Calculated properties

formula	system	functional	remark	result
bare Au(111)	ordered monolayer of the thiol C11H25NS (R-SH → RS* + ½ H2, R = 11-aminoundecyl)	r2SCAN+rVV10 on rev-vdW-DF2 geometries	not checked against measurements; without the metal adatoms that real thiolates bind; without the herringbone reconstruction; a small difference, which magnifies errors	reaction energy per additional molecule as coverage goes from 3.92 to 4.58 nm⁻² (negative if favourable) -1.6 eV; reaction energy per additional molecule as coverage goes from 4.58 to 5.49 nm⁻² (negative if favourable) -0.9 eV
hydroxylated monoclinic ZrO<sub>2</sub> (-111) surface with a bridging OH density of 4.5 nm⁻²	inhibitor layer of acetic acid (bound by AcOH + OH* → C2H3O2* + H2O), 1.33 nm² supercell	HSE06-D3(BJ)//r2SCAN+rVV10	r2SCAN+rVV10 missed its lab check on layers' densities and losses	reaction energy per molecule for raising the grafting density from 0 to 0.8 nm⁻² -1.19 eV; reaction energy per molecule for raising the grafting density from 0.8 to 1.5 nm⁻² -1.22 eV; reaction energy per molecule for raising the grafting density from 1.5 to 2.3 nm⁻² -1.24 eV; reaction energy per molecule for raising the grafting density from 2.3 to 3 nm⁻² -0.47 eV; reaction energy per molecule for raising the grafting density from 3 to 3.8 nm⁻² -0.80 eV; reaction energy per molecule for raising the grafting density from 3.8 to 4.5 nm⁻² -0.20 eV
bare Co(0001)	ordered monolayer of the amine C6H7N (R-NH2 → RNH2*, R = phenyl)	BEEF-vdW on rev-vdW-DF2 geometries	not checked against measurements; a small difference, which magnifies errors	reaction energy per additional molecule as coverage goes from 3.17 to 3.81 nm⁻² (negative if favourable) -0.2 eV; reaction energy per additional molecule as coverage goes from 3.81 to 4.76 nm⁻² (negative if favourable) 1.0 eV
bare (110)-oriented molybdenum surface	ordered monolayer of the carboxylic acid C11H5F17O2 (R-COOH → RCOO* + ½ H2, R = 1H,1H,2H,2H-perfluorodecyl)	rev-vdW-DF2	not checked against measurements; a small difference, which magnifies errors; at one density or more, a carboxylate has bent over, and binds through its carbon too	reaction energy per additional molecule as coverage goes from 2.38 to 2.86 nm⁻² (negative if favourable) -2.5 eV; reaction energy per additional molecule as coverage goes from 2.86 to 3.58 nm⁻² (negative if favourable) -3.0 eV
bare (001) surface of the monoclinic polymorph of HfO<sub>2</sub>	ordered monolayer of the thiol C8H18S (R-SH → RS* + H*, R = octyl, H* on a surface anion)	rev-vdW-DF2	not checked against measurements; a small difference, which magnifies errors; at one density or more, includes a rearrangement of the surface	reaction energy per additional molecule as coverage goes from 2.53 to 3.79 nm⁻² (negative if favourable) -2.1 eV
hydroxylated α-Al2O3(0001), with 15.3 bridging OH per nm²	ordered monolayer of the aminosilane C6H17NSi (O-H* + R-SiMe2(NMe2) → O-SiMe2R* + HNMe2, R = ethyl)	optB88-vdW on rev-vdW-DF2 geometries	not checked against measurements; a small difference, which magnifies errors	reaction energy per additional molecule as coverage goes from 2.04 to 2.56 nm⁻² (negative if favourable) -0.8 eV; reaction energy per additional molecule as coverage goes from 2.56 to 3.41 nm⁻² (negative if favourable) 2.5 eV
bare (100) surface of TiN	ordered monolayer of the phosphonic acid C4H11O3P (R-PO(OH)2 → RPO3H* + ½ H2, R = butyl)	BEEF-vdW on rev-vdW-DF2 geometries	not checked against measurements; a small difference, which magnifies errors	reaction energy per additional molecule as coverage goes from 3.20 to 3.74 nm⁻² (negative if favourable) -2.1 eV; reaction energy per additional molecule as coverage goes from 3.74 to 4.48 nm⁻² (negative if favourable) -3.0 eV
non-crystalline SiO<sub>2</sub> with 4.1 surface OH groups per square nanometer	inhibitor layer of aniline (bound by aniline + OH* → C6H6N* + H2O), 1.45 nm² supercell	r2SCAN+rVV10	this method missed its lab check on layers' densities and losses; one patch of a glass that a learned potential made; the full layer is unfavourable at 200 °C and 100 Pa; the slab has a lower form; this layer may not form	reaction energy per molecule for raising the grafting density from 2.8 to 3.4 nm⁻² 0.31 eV; reaction energy per molecule for raising the grafting density from 3.4 to 4.1 nm⁻² 0.77 eV